RbAlTh2Ti2O10 (P21/c) by r²SCAN => bulk elastic modulus 93 GPa
trizirconium tetranitride (I4$_1$32), (100) surface plane by r²SCAN => adsorption energy of intact CH$_4$ (r²SCAN) -0.18 eV
VCr$_2$B$_4$ (Immm), NM calculation by r²SCAN => theoretical electronic band gap 0.0 eV
CsZr2Ti4GaSi9Te2 (P-4m2) by r2SCAN+rVV10 => formation enthalpy -0.7 eV atom⁻¹
LiTa$_3$Os$_4$ (I4$_1$/amd), (110) surface plane by r²SCAN => surface energy γ 3.1 J m⁻²
titanite-type CaAlTaO$_5$ by HSE => total magnetic moment per atom 0.0 Bohr magnetons per atom
TiOs$_3$Si$_2$ (P$\bar{3}$m1), (10$\bar{1}$0) surface plane by r²SCAN => surface energy γ 2.6 J m⁻²
Ta$_{10}$Ge$_6$Si (P$\bar{3}$1m), (0001) surface plane by r²SCAN => surface energy γ 1.9 J m⁻²
Ac3AsSe3 (R3c) by r²SCAN => calculated density 7.86 g/cm^3, formation energy ΔE$_{cp}$ relative to the most competing phases -19 meV/atom, energy of cohesion 5.23 eV atom⁻¹
Zn$_8$TeSe$_4$S$_3$ (P3m1) by r²SCAN => modulus of rigidity (G) 30 GPa, modulus of elasticity 79 GPa
Zn$_8$(NH$_2$)$_3$(OH)$_2$F$_{11}$ (P1), (100) surface plane by r²SCAN => surface energy γ 0.4 J m⁻²
Y$_3$GeN$_2$ (P6$_3$/mmc) by r²SCAN => degree of elongation of the equilibrium particle shape 1.58, degree of flatness of the equilibrium particle shape 1, percentage area of the main crystallographic form in the equilibrium habit 53 %, area-averaged γ of the equilibrium crystal shape (ECS) 1.32 J m⁻², nanoparticle formation energy (size 5 nm) -1.335 eV atom⁻¹, Wulff shape sphericity Ψ 0.91
SbO$_2$F (P2$_1$/c) by HSE => theoretical electronic band gap 3.3 eV
SrLa$_2$Al$_3$O$_9$ (P4/mmm), (201) surface plane by r²SCAN => work function 5.1 eV
Mo$_4$O$_7$ (P$\bar{1}$), (010) surface plane by PET-MAD, on structures that it relaxed and DFT didn't (remark: on (010), with the saddle 0.32 eV below the gas) => activation energy for dissociative chemisorption of H$_2$(g) (ML potential energies and geometries) 0.00 eV
NiIn$_3$ (Cm), (31$\bar{3}$) surface plane, NM calculation by RPBE => surface energy γ 0.6 J m⁻²
PaTcTe$_6$SO$_{16}$(SO$_4$)$_3$ (P1) by r2SCAN+rVV10 (remark: the magnetic order is undecided) => total magnetic moment per atom 0.1 Bohr magnetons per atom
CuHgBe2AlTe5 (C222) by SCAN => mean atomic volume 27 Å³/atom
η-trimanganese dinitride (I4/mmm) by r²SCAN => theoretical electronic band gap 0.0 eV
Rh$_9$As$_8$ (Fm$\bar{3}$m) by r2SCAN+rVV10 => formation enthalpy -0.3 eV atom⁻¹
BaSrPt (R$\bar{3}$m) by vdW-DF-cx => sliding barrier ΔE$_{slide}$ 1.11 meV/Å^2, barrier height for layer gliding (at the higher-barrier gap where there are two) 2.92 meV/Å^2
ZrAuIn (F$\bar{4}$3m) by r²SCAN => mean atomic volume 23 Å³/atom
gallium monosulfide (C2/m) by HSE => theoretical electronic band gap 2.6 eV; vs measured: GaS (P63/mmc): band gap = 2.5 eV
K2Ba3Hf2O5ClF5 (P4/nmm) by r2SCAN+rVV10 => mean atomic volume 17 Å³/atom
Sc$_2$SnS$_4$ (Pnma) by G0W0 with spin-orbit coupling => theoretical electronic band gap 2.0 eV
Ti$_2$Cr$_7$FeAs$_6$S$_2$ (P$\bar{1}$) by GGA-PBEsol => mean atomic volume 14 Å³/atom
Na$_3$TaTe$_4$ (Pmn2$_1$) by r2SCAN+rVV10 => calculated density 4.66 g/cm^3, formation energy ΔE$_{cp}$ relative to the most competing phases 37 meV/atom, energy of cohesion 3.47 eV atom⁻¹
bridgmanite (MgSiO3) (Pnma), (001) surface by r²SCAN => ionization potential (IP) 6.8 eV
TlGa$_2$N$_3$ (Cmc2$_1$) by r²SCAN => bulk elastic modulus 163 GPa
GdSnI$_8$O$_{23}$Cl (P1) by r2SCAN+rVV10 => mean atomic volume 16 Å³/atom
Ba$_6$Sr$_3$In$_2$As$_6$Te$_3$ (Aem2) by r2SCAN+rVV10 => formation enthalpy -1.4 eV atom⁻¹
Hg$_3$As$_4$O$_{12}$I$_2$ (P$\bar{1}$), start: r²SCAN by G₀W₀@r2SCAN => minimum direct G0W0 band gap (r2SCAN starting point) 3.05 eV, offset of the smallest direct gap above the band gap in G0W0 starting from r2SCAN 0.00 eV